Relaxed structures from a DFT study of an N vacancy near the interface of HfO2 on GaN(0001)

They can include metastable forms and reference structures, such as a clean host or a free molecule. Learned potentials proposed many of the starting structures, and made any amorphous part.

A periodic cell (Ga75H4Hf36N74O73, net moment 1 μB), relaxed in HSE06:
262
Lattice="11.4785 0 0 -0.4415 11.47 0 0.3635 -0.1144 23.3649" pbc="T T T"
N 6.723 0.491 0.074
N 8.943 2.656 0.096
N 5.769 3.496 0.077
N 2.567 4.036 0.065
N 10.916 4.748 0.127
N 10.328 7.909 0.141
N 0.993 10.35 0.121
N 0.58 1.707 0.187
N 4.73 6.514 0.194
N 7.013 8.689 0.23
N 4.173 9.466 0.195
N 7.973 5.719 0.297
N 9.334 10.986 0.322
N 3.673 1.074 0.367
Ga 4.353 4.658 0.737
Ga 1.208 5.306 0.739
Ga 8.854 9.121 0.735
Ga 8.484 0.906 0.789
Ga 5.4 1.722 0.846
Ga 10.712 2.971 0.841
Ga 7.548 3.858 0.783
Ga 9.821 6.156 0.833
Ga 0.658 8.516 0.76
Ga 5.859 10.154 0.848
Ga 2.8 10.699 0.769
Ga 2.247 2.272 0.919
Ga 3.369 7.797 0.94
Ga 0.105 0.019 0.966
Ga 6.592 6.931 0.974
N 4.431 4.637 2.728
N 1.344 5.389 2.722
N 8.88 9.192 2.731
N 8.466 0.818 2.753
N 5.381 1.606 2.786
N 2.266 2.328 2.842
N 10.67 3.063 2.804
N 7.568 3.871 2.757
N 9.766 6.154 2.787
N 0.501 8.459 2.753
N 5.82 10.037 2.798
N 2.725 10.738 2.761
N 0.065 0.013 2.87
N 6.649 6.913 2.867
N 3.561 7.7 2.861
Ga 6.708 0.336 3.426
Ga 3.614 1.047 3.405
Ga 8.894 2.591 3.415
Ga 5.789 3.395 3.395
Ga 2.683 4.132 3.401
Ga 11.078 4.863 3.412
Ga 8.01 5.641 3.434
Ga 4.868 6.401 3.43
Ga 1.783 7.165 3.421
Ga 10.213 7.946 3.392
Ga 7.125 8.726 3.414
Ga 4.051 9.492 3.422
Ga 0.977 10.212 3.434
Ga 9.311 10.969 3.41
Ga 0.499 1.808 3.468
N 5.8 3.356 5.349
N 6.699 0.287 5.368
N 3.602 1.039 5.356
N 0.494 1.806 5.405
N 8.895 2.572 5.377
N 2.696 4.116 5.36
N 11.088 4.864 5.375
N 8.007 5.637 5.384
N 4.904 6.401 5.379
N 1.804 7.152 5.378
N 10.208 7.928 5.362
N 7.127 8.696 5.37
N 4.043 9.458 5.374
N 0.95 10.209 5.386
N 9.323 10.971 5.365
Ga 11.531 0.012 6.002
Ga 8.46 0.781 6.013
Ga 5.37 1.558 5.971
Ga 2.273 2.315 5.978
Ga 10.655 3.087 6.033
Ga 7.57 3.849 5.998
Ga 4.47 4.618 5.988
Ga 1.368 5.374 6.018
Ga 9.774 6.148 6.015
Ga 6.674 6.915 6.007
Ga 3.576 7.675 5.999
Ga 0.485 8.427 6.019
Ga 8.887 9.194 6.024
Ga 5.807 9.969 6.004
Ga 2.718 10.725 6.001
N 5.381 1.525 7.909
N 2.277 2.298 7.922
N 7.584 3.829 7.948
N 4.487 4.601 7.93
N 2.713 10.708 7.946
N 11.532 0.014 7.954
N 8.463 0.754 7.966
N 10.667 3.077 8.006
N 1.374 5.36 7.981
N 9.772 6.131 7.977
N 6.675 6.905 7.969
N 3.574 7.659 7.96
N 0.48 8.413 7.976
N 8.889 9.187 7.981
N 5.801 9.945 7.951
Ga 3.616 1.03 8.536
Ga 5.806 3.303 8.531
Ga 2.726 4.074 8.538
Ga 6.687 0.248 8.588
Ga 0.53 1.781 8.593
Ga 8.889 2.532 8.584
Ga 11.086 4.874 8.644
Ga 8 5.623 8.587
Ga 4.902 6.386 8.586
Ga 1.814 7.15 8.602
Ga 10.19 7.91 8.648
Ga 7.122 8.693 8.633
Ga 4.042 9.44 8.593
Ga 0.937 10.21 8.563
Ga 9.348 10.958 8.638
N 6.695 0.22 10.532
N 3.64 1.022 10.457
N 5.818 3.271 10.455
N 2.765 4.048 10.469
N 7.979 5.602 10.539
N 4.876 6.373 10.55
N 4.029 9.432 10.547
N 0.934 10.206 10.496
N 0.565 1.779 10.566
N 8.891 2.495 10.553
N 1.794 7.129 10.58
N 10.182 7.893 10.607
N 7.112 8.697 10.584
N 9.374 10.953 10.601
N 11.097 4.87 10.654
Ga 2.37 2.281 11.122
Ga 10.67 3.039 11.076
Ga 7.551 3.795 11.057
Ga 4.526 4.546 11.101
Ga 1.467 5.287 11.116
Ga 6.664 6.911 11.132
Ga 0.466 8.457 11.12
Ga 2.705 10.733 11.078
Ga 11.578 -0.011 11.242
Ga 8.436 0.681 11.173
Ga 5.39 1.51 11.163
Ga 3.56 7.67 11.179
Ga 9.696 6.136 11.314
Ga 8.874 9.176 11.338
Ga 5.768 9.957 11.268
O 10.594 2.769 12.92
O 7.536 3.67 12.927
O 4.815 4.222 12.919
O 2.069 5.245 12.918
H 8.85 9.261 12.893
O 2.514 11.005 12.867
O 5.348 1.284 12.96
O 2.51 2.382 13.012
O 6.417 6.894 12.971
O 0.632 8.595 12.992
O 0.344 0.055 13.11
O 8.296 0.593 13.098
O 9.265 6.231 13.097
O 3.386 7.851 13.061
O 5.647 9.92 13.129
Hf 8.82 2.439 13.914
Hf 1.535 7.003 13.878
Hf 0.694 1.895 13.974
Hf 6.441 5.1 14.057
Hf 3.925 0.797 14.177
Hf 5.133 8.025 14.163
Hf 3.348 4.292 14.305
Hf 1.239 10.165 14.327
O 4.719 6.026 14.596
Hf 6.881 11.04 14.635
O 11.454 5.938 14.681
Hf 9.461 6.136 15.032
O 6.814 8.965 14.976
O 1.884 0.78 15.141
O 9.025 4.06 15.075
O 1.52 3.371 15.164
O 3.081 10.424 15.172
O 10.463 1.76 15.333
O 2.43 5.838 15.39
O 5.571 0.353 15.545
O 7.757 1.679 15.527
O 3.982 2.498 15.471
O 1.494 8.236 15.459
O 7.458 6.273 15.568
O 6.045 4.054 15.729
O -0.136 10.108 15.79
O 8.526 10.661 15.88
O 4.299 8.35 16.085
Hf 0.715 4.872 16.319
O 9.691 7.869 16.288
Hf 10.706 0.11 16.653
Hf 6.01 2.2 16.672
Hf 7.816 8.779 16.668
Hf 9.386 3.097 16.922
O 10.049 5.188 16.901
Hf 2.986 7.085 16.936
Hf 4.166 10.332 16.874
Hf 2.484 2.169 17.046
O 6.205 10.119 17.134
Hf 0.05 8.541 17.194
O 4.64 5.769 17.259
O 2.421 4.293 17.394
Hf 6.647 5.423 17.371
O 0.78 6.544 17.43
O 11.464 3.391 17.459
O 0.863 1.046 17.563
O 7.539 3.453 17.578
O 3.568 0.5 17.707
O 6.805 7.457 17.888
O 2.081 8.853 17.853
O 9.795 1.378 18.022
O 4.449 2.822 18.114
O 10.564 10.131 18.162
O 6.132 0.889 18.333
O 8.134 9.479 18.686
Hf 3.821 4.736 18.813
O 8.475 5.915 18.835
Hf 10.411 5.699 18.865
O 4.395 9.748 18.864
O 3.092 6.699 18.979
Hf 11.514 2.165 19.141
O 5.897 4.883 19.234
O 10.835 7.667 19.156
Hf 6.338 10.52 19.154
O 2.128 2.609 19.316
O 10.131 3.736 19.523
Hf 4.37 1.192 19.564
Hf 2.87 8.712 19.735
Hf 7.697 7.557 19.77
Hf 9.634 10.359 19.932
O 11.376 0.479 20.293
O 8.368 0.077 20.419
O 2.258 10.458 20.392
O 6.349 8.931 20.512
O 5.71 0.046 20.709
O 5.595 2.477 20.675
O 1.567 5.015 20.735
O 9.056 8.555 20.892
O 4.026 4.631 20.973
Hf 6.18 4.375 21.132
O 10.161 5.843 21.052
O 1.475 7.703 21.13
O 11.642 2.806 21.23
O 7.975 3.351 21.23
O 4.018 7.725 21.158
O 2.976 1.352 21.277
O 6.82 6.436 21.28
Hf 10.928 7.76 21.325
O 11.121 9.781 21.273
Hf 7.122 1.28 21.446
Hf 2.107 3.198 21.436
Hf 9.993 3.888 21.612
Hf 1.008 11.297 21.558
Hf 2.759 6.225 21.697
Hf 5.699 8.072 22.173
H 3.958 1.033 22.712
H 8.234 5.823 22.669
H 9.789 10.883 22.677

A periodic cell (Ga75H4Hf36N74O73, net moment 1 μB), relaxed in HSE06:
262
Lattice="11.4785 0 0 -0.4415 11.47 0 0.3635 -0.1144 23.3649" pbc="T T T"
N 6.723 0.464 0.083
N 8.963 2.63 0.091
N 5.781 3.443 0.073
N 2.589 3.937 0.112
N 10.942 4.725 0.116
N 10.322 7.894 0.133
N 0.991 10.318 0.115
N 0.563 1.622 0.192
N 4.774 6.479 0.182
N 7.007 8.665 0.225
N 4.177 9.424 0.217
N 7.987 5.689 0.288
N 9.326 10.948 0.334
N 3.683 1.017 0.394
Ga 1.268 5.3 0.632
Ga 4.36 4.622 0.718
Ga 8.839 9.094 0.746
Ga 8.486 0.88 0.788
Ga 10.736 2.937 0.836
Ga 7.555 3.828 0.776
Ga 9.837 6.13 0.824
Ga 0.66 8.485 0.758
Ga 2.801 10.649 0.78
Ga 5.401 1.685 0.869
Ga 2.241 2.203 0.927
Ga 3.387 7.734 0.912
Ga 5.857 10.126 0.857
Ga 6.595 6.902 0.969
Ga -0.349 11.425 0.999
N 4.443 4.609 2.718
N 1.361 5.374 2.666
N 8.881 9.164 2.736
N 8.472 0.795 2.755
N 5.385 1.579 2.804
N 10.682 3.038 2.796
N 7.576 3.846 2.752
N 9.776 6.131 2.776
N 3.569 7.669 2.846
N 0.503 8.435 2.751
N 5.826 10.013 2.807
N 2.726 10.706 2.772
N 2.263 2.288 2.851
N 6.659 6.887 2.864
N -0.377 11.448 2.893
Ga 6.715 0.311 3.432
Ga 3.616 1.016 3.413
Ga 8.903 2.57 3.411
Ga 5.796 3.373 3.394
Ga 2.685 4.108 3.371
Ga 11.103 4.844 3.381
Ga 8.02 5.617 3.428
Ga 4.875 6.372 3.423
Ga 1.792 7.135 3.402
Ga 10.218 7.921 3.392
Ga 7.127 8.697 3.419
Ga 4.056 9.459 3.417
Ga 0.982 10.18 3.447
Ga 9.308 10.942 3.42
Ga 0.501 1.78 3.475
N 2.7 4.097 5.343
N 6.705 0.267 5.374
N 3.606 1.018 5.364
N 0.496 1.786 5.411
N 8.901 2.554 5.375
N 5.806 3.339 5.35
N 11.099 4.846 5.357
N 8.015 5.618 5.38
N 4.909 6.38 5.375
N 1.809 7.132 5.367
N 10.213 7.909 5.362
N 7.131 8.674 5.375
N 4.048 9.436 5.373
N 0.954 10.187 5.396
N 9.325 10.95 5.373
Ga 11.534 -0.009 6.005
Ga 8.465 0.765 6.016
Ga 5.375 1.541 5.971
Ga 2.278 2.3 5.973
Ga 10.661 3.073 6.027
Ga 7.575 3.831 5.995
Ga 4.47 4.599 5.982
Ga 1.376 5.355 6.009
Ga 9.783 6.126 6.008
Ga 6.678 6.893 6.005
Ga 3.58 7.653 5.995
Ga 0.492 8.404 6.018
Ga 8.891 9.172 6.027
Ga 5.81 9.948 6.004
Ga 2.724 10.704 6.004
N 5.386 1.514 7.91
N 2.28 2.289 7.921
N 7.587 3.818 7.948
N 4.487 4.589 7.928
N 2.717 10.694 7.949
N 11.536 0.001 7.957
N 8.469 0.743 7.969
N 10.671 3.068 8.004
N 1.379 5.349 7.976
N 9.778 6.118 7.975
N 6.678 6.891 7.969
N 3.578 7.645 7.959
N 0.485 8.398 7.978
N 8.894 9.172 7.986
N 5.805 9.931 7.952
Ga 3.619 1.02 8.531
Ga 5.808 3.295 8.53
Ga 2.728 4.065 8.542
Ga 6.692 0.235 8.582
Ga 0.533 1.769 8.59
Ga 8.893 2.524 8.582
Ga 11.093 4.864 8.643
Ga 8.004 5.612 8.586
Ga 4.905 6.372 8.587
Ga 1.819 7.137 8.604
Ga 10.196 7.896 8.649
Ga 7.126 8.678 8.632
Ga 4.045 9.426 8.592
Ga 0.94 10.196 8.565
Ga 9.353 10.945 8.64
N 6.701 0.213 10.527
N 3.642 1.017 10.454
N 5.819 3.268 10.456
N 2.764 4.046 10.478
N 7.98 5.598 10.54
N 4.032 9.425 10.549
N 0.935 10.199 10.499
N 0.566 1.772 10.566
N 8.894 2.494 10.554
N 4.878 6.367 10.554
N 1.797 7.124 10.586
N 10.187 7.888 10.612
N 7.115 8.688 10.584
N 9.378 10.946 10.604
N 11.103 4.866 10.656
Ga 5.395 1.503 11.147
Ga 2.371 2.276 11.12
Ga 10.675 3.035 11.073
Ga 7.552 3.792 11.059
Ga 4.527 4.54 11.11
Ga 1.47 5.287 11.131
Ga 6.665 6.905 11.137
Ga 0.471 8.452 11.129
Ga 2.706 10.727 11.075
Ga 11.582 -0.016 11.248
Ga 8.442 0.68 11.165
Ga 3.563 7.664 11.184
Ga 9.699 6.13 11.315
Ga 8.877 9.17 11.338
Ga 5.773 9.95 11.263
O 5.364 1.283 12.945
O 10.602 2.779 12.921
O 7.531 3.679 12.932
O 4.808 4.232 12.934
O 2.067 5.262 12.942
H 8.845 9.26 12.895
O 2.503 11.015 12.86
O 2.508 2.38 13.011
O 6.406 6.897 12.98
O 0.64 8.606 13.005
O 0.341 0.061 13.121
O 8.309 0.607 13.09
O 9.262 6.231 13.096
O 3.388 7.859 13.069
O 5.66 9.923 13.124
Hf 8.827 2.456 13.912
Hf 1.54 7.023 13.908
Hf 0.698 1.907 13.975
Hf 3.931 0.809 14.15
Hf 6.441 5.106 14.071
Hf 5.125 8.027 14.177
Hf 3.349 4.319 14.327
Hf 1.24 10.181 14.341
O 4.714 6.036 14.613
Hf 6.893 11.052 14.608
O 11.449 5.968 14.7
Hf 9.444 6.156 15.034
O 6.796 8.982 14.989
O 1.895 0.791 15.144
O 9.023 4.074 15.075
O 3.105 10.431 15.148
O 1.501 3.392 15.169
O 10.47 1.787 15.345
O 3.988 2.508 15.439
O 2.43 5.87 15.432
O 5.593 0.366 15.524
O 7.771 1.698 15.526
O 1.482 8.26 15.489
O 7.444 6.276 15.574
O 6.024 4.077 15.752
O -0.135 10.132 15.811
O 8.531 10.68 15.868
O 4.278 8.357 16.116
Hf 0.703 4.899 16.329
O 9.682 7.902 16.265
Hf 10.7 0.138 16.661
Hf 6.017 2.209 16.679
Hf 7.816 8.809 16.671
Hf 4.211 10.369 16.837
Hf 9.374 3.112 16.926
O 10.015 5.229 16.9
Hf 2.513 2.152 17.01
Hf 2.97 7.11 17.004
Hf 0.007 8.553 17.208
O 6.229 10.135 17.151
O 4.582 5.788 17.309
O 2.4 4.265 17.383
Hf 6.614 5.428 17.401
O 0.852 1.111 17.546
O 11.416 3.479 17.531
O 0.784 6.555 17.478
O 7.529 3.457 17.582
O 3.573 0.49 17.657
O 6.833 7.46 17.889
O 2.024 8.858 17.907
O 9.811 1.402 18.037
O 4.462 2.828 18.072
O 10.582 10.173 18.187
O 6.098 0.892 18.331
O 8.149 9.508 18.689
Hf 3.755 4.675 18.826
O 4.386 9.814 18.84
Hf 10.395 5.658 18.881
O 8.438 5.852 18.877
O 3.141 6.752 19.11
O 10.65 7.658 19.125
Hf 11.563 2.209 19.16
O 5.846 4.861 19.238
Hf 6.341 10.546 19.174
O 2.272 2.479 19.287
Hf 4.303 1.185 19.559
O 10.115 3.701 19.589
Hf 2.849 8.912 19.74
Hf 7.749 7.575 19.75
Hf 9.623 10.425 19.942
O 11.327 0.566 20.347
O 1.696 4.931 20.305
O 8.331 0.109 20.418
O 2.255 10.668 20.354
O 6.346 8.912 20.477
O 5.679 0.051 20.721
O 5.557 2.484 20.663
O 9.023 8.642 20.945
O 4.018 4.639 21.023
O 1.363 7.781 20.972
Hf 6.189 4.376 21.125
O 10.203 5.841 21.073
O 0.28 2.899 21.244
O 7.963 3.354 21.246
O 6.826 6.446 21.246
O 3.95 7.904 21.199
O 11.132 9.841 21.249
Hf 2.69 6.33 21.302
Hf 10.85 7.812 21.326
O 2.973 1.42 21.379
Hf 2.234 3.268 21.445
Hf 7.075 1.298 21.467
Hf 1.406 -0.068 21.623
Hf 10.019 3.873 21.644
Hf 5.709 8.053 22.156
H 3.973 0.993 22.742
H 8.243 5.795 22.662
H 9.794 10.836 22.69

A periodic cell (Ga75H4Hf36N74O73, charge -1), relaxed in HSE06:
262
Lattice="11.4785 0 0 -0.4415 11.47 0 0.3635 -0.1144 23.3649" pbc="T T T"
N 6.717 0.463 0.091
N 8.937 2.6 0.079
N 5.78 3.436 0.07
N 2.604 3.853 0.128
N 10.869 4.677 0.105
N 10.344 7.887 0.148
N 0.983 10.336 0.113
N 0.542 1.61 0.195
N 4.728 6.489 0.195
N 7.01 8.659 0.242
N 4.196 9.445 0.221
N 7.967 5.69 0.299
N 9.313 10.932 0.348
N 3.68 0.996 0.398
Ga 1.25 5.318 0.444
Ga 4.334 4.611 0.709
Ga 8.476 0.864 0.793
Ga 10.713 2.917 0.835
Ga 7.553 3.819 0.77
Ga 9.833 6.119 0.822
Ga 0.744 8.477 0.764
Ga 8.847 9.075 0.758
Ga 2.796 10.64 0.779
Ga 5.39 1.68 0.87
Ga 2.228 2.17 0.935
Ga 3.323 7.778 0.925
Ga 5.867 10.131 0.862
Ga 6.571 6.897 0.973
Ga -0.36 11.413 1.001
N 1.356 5.374 2.619
N 4.439 4.603 2.717
N 8.875 9.156 2.749
N 8.466 0.788 2.764
N 5.378 1.574 2.808
N 10.673 3.028 2.798
N 7.571 3.838 2.752
N 9.77 6.125 2.777
N 0.495 8.433 2.769
N 5.824 10.01 2.816
N 2.721 10.7 2.778
N 2.253 2.274 2.862
N 6.652 6.88 2.87
N 3.572 7.669 2.864
N -0.385 11.44 2.9
Ga 2.664 4.111 3.338
Ga 6.708 0.308 3.436
Ga 3.609 1.011 3.416
Ga 8.897 2.566 3.412
Ga 5.787 3.371 3.39
Ga 11.114 4.842 3.352
Ga 8.017 5.611 3.423
Ga 4.865 6.366 3.419
Ga 1.785 7.121 3.385
Ga 10.219 7.914 3.39
Ga 7.12 8.69 3.42
Ga 4.052 9.454 3.421
Ga 0.976 10.172 3.45
Ga 9.303 10.934 3.423
Ga 0.491 1.772 3.475
N 2.693 4.094 5.331
N 11.095 4.842 5.346
N 6.701 0.265 5.381
N 3.602 1.014 5.369
N 0.489 1.781 5.415
N 8.895 2.551 5.379
N 5.801 3.335 5.351
N 8.01 5.613 5.381
N 4.906 6.375 5.378
N 1.805 7.127 5.366
N 10.207 7.904 5.367
N 7.126 8.67 5.38
N 4.045 9.435 5.381
N 0.95 10.185 5.404
N 9.32 10.946 5.38
Ga 11.529 -0.012 6.007
Ga 8.461 0.762 6.018
Ga 5.371 1.539 5.971
Ga 2.272 2.301 5.964
Ga 10.657 3.074 6.021
Ga 7.569 3.829 5.994
Ga 4.461 4.594 5.973
Ga 1.371 5.35 5.999
Ga 9.782 6.119 6.001
Ga 6.673 6.888 6.003
Ga 3.574 7.649 5.987
Ga 0.489 8.398 6.013
Ga 8.887 9.167 6.028
Ga 5.806 9.945 6.006
Ga 2.72 10.701 6.005
N 5.383 1.514 7.913
N 2.276 2.288 7.917
N 7.583 3.817 7.949
N 4.483 4.586 7.925
N 11.531 -0.001 7.96
N 8.465 0.742 7.972
N 10.666 3.068 8.003
N 1.374 5.346 7.974
N 9.774 6.115 7.974
N 6.675 6.888 7.971
N 3.574 7.643 7.957
N 0.48 8.396 7.978
N 8.891 9.171 7.989
N 5.802 9.931 7.956
N 2.713 10.693 7.952
Ga 3.614 1.019 8.528
Ga 5.805 3.295 8.53
Ga 2.724 4.063 8.537
Ga 6.689 0.235 8.586
Ga 0.529 1.77 8.587
Ga 8.89 2.523 8.582
Ga 11.09 4.863 8.642
Ga 8.003 5.61 8.588
Ga 4.9 6.37 8.582
Ga 1.815 7.134 8.599
Ga 10.193 7.892 8.648
Ga 7.123 8.677 8.631
Ga 4.041 9.424 8.591
Ga 0.936 10.194 8.563
Ga 9.348 10.945 8.643
N 6.699 0.215 10.532
N 3.638 1.017 10.451
N 5.818 3.269 10.457
N 2.763 4.044 10.473
N 7.98 5.597 10.544
N 4.875 6.367 10.55
N 4.03 9.427 10.548
N 0.932 10.2 10.498
N 0.563 1.774 10.563
N 8.89 2.493 10.554
N 1.795 7.124 10.582
N 10.183 7.885 10.613
N 7.113 8.69 10.583
N 9.373 10.948 10.607
N 11.099 4.867 10.659
Ga 5.389 1.505 11.149
Ga 2.368 2.275 11.118
Ga 10.671 3.035 11.075
Ga 7.551 3.791 11.066
Ga 4.523 4.541 11.109
Ga 1.469 5.286 11.128
Ga 6.662 6.907 11.132
Ga 0.467 8.452 11.126
Ga 2.704 10.727 11.076
Ga 11.58 -0.014 11.248
Ga 8.438 0.682 11.177
Ga 3.56 7.665 11.183
Ga 9.696 6.13 11.326
Ga 8.874 9.171 11.338
Ga 5.77 9.952 11.266
O 5.351 1.291 12.945
O 10.596 2.782 12.92
O 7.543 3.683 12.94
O 4.812 4.241 12.929
O 2.074 5.266 12.932
H 8.845 9.256 12.894
O 2.505 11.015 12.861
O 2.509 2.375 13.005
O 6.416 6.912 12.972
O 0.634 8.608 12.999
O 0.34 0.068 13.115
O 8.305 0.613 13.102
O 9.261 6.228 13.111
O 3.39 7.865 13.063
O 5.659 9.927 13.126
Hf 8.831 2.457 13.938
Hf 1.537 7.023 13.898
Hf 0.695 1.917 13.977
Hf 6.448 5.119 14.064
Hf 3.921 0.821 14.157
Hf 5.135 8.046 14.17
Hf 3.359 4.328 14.333
Hf 1.237 10.183 14.341
O 4.724 6.053 14.602
Hf 6.895 11.065 14.636
O 11.452 5.972 14.701
O 6.81 8.989 14.992
O 1.88 0.798 15.143
O 1.51 3.412 15.146
O 9.043 4.073 15.101
Hf 9.452 6.152 15.053
O 3.094 10.45 15.155
O 10.471 1.779 15.339
O 3.979 2.52 15.446
O 2.435 5.876 15.415
O 5.584 0.381 15.524
O 7.766 1.698 15.538
O 1.498 8.27 15.467
O 7.45 6.271 15.573
O 6.022 4.08 15.729
O -0.14 10.127 15.807
O 8.535 10.688 15.877
O 4.298 8.384 16.095
Hf 0.715 4.903 16.339
O 9.68 7.898 16.282
Hf 10.716 0.145 16.668
Hf 6 2.228 16.685
Hf 7.82 8.825 16.684
Hf 4.203 10.385 16.845
O 10.052 5.219 16.93
Hf 2.496 2.175 17.028
Hf 9.385 3.121 16.964
Hf 2.979 7.14 16.97
O 6.226 10.161 17.147
Hf 0.022 8.566 17.222
O 4.581 5.788 17.273
O 2.409 4.289 17.385
Hf 6.584 5.443 17.393
O 11.472 3.404 17.459
O 0.8 6.58 17.457
O 3.598 0.531 17.646
O 0.871 1.06 17.566
O 7.523 3.488 17.582
O 6.818 7.476 17.881
O 2.038 8.907 17.872
O 9.812 1.403 18.041
O 4.476 2.877 18.084
O 10.562 10.177 18.188
O 6.115 0.923 18.332
O 8.127 9.524 18.703
O 4.385 9.845 18.847
Hf 3.727 4.746 18.853
Hf 10.384 5.719 18.901
O 8.445 5.905 18.899
O 3.175 6.821 19.026
O 10.713 7.699 19.128
Hf 11.587 2.21 19.158
O 5.836 4.927 19.248
Hf 6.332 10.577 19.186
O 2.278 2.467 19.256
Hf 4.324 1.242 19.548
O 10.152 3.726 19.536
Hf 2.856 8.887 19.727
Hf 7.694 7.603 19.77
Hf 9.618 10.432 19.95
O 1.824 4.946 20.246
O 8.335 0.125 20.434
O 11.321 0.579 20.351
O 2.229 10.621 20.382
O 6.32 8.947 20.506
O 5.687 0.095 20.723
O 5.58 2.519 20.652
O 9.026 8.62 20.926
O 1.369 7.772 20.963
Hf 6.195 4.412 21.129
O 4.052 4.664 21.069
O 10.244 5.845 21.069
O 0.317 2.94 21.218
O 7.982 3.386 21.238
O 3.945 7.897 21.206
O 6.821 6.468 21.272
O 11.105 9.857 21.276
O 2.983 1.428 21.357
Hf 2.673 6.338 21.413
Hf 10.865 7.826 21.357
Hf 7.089 1.332 21.485
Hf 2.281 3.29 21.464
Hf 1.409 -0.066 21.631
Hf 10.042 3.876 21.641
Hf 5.676 8.072 22.189
H 3.971 0.981 22.747
H 8.23 5.795 22.672
H 9.788 10.819 22.705
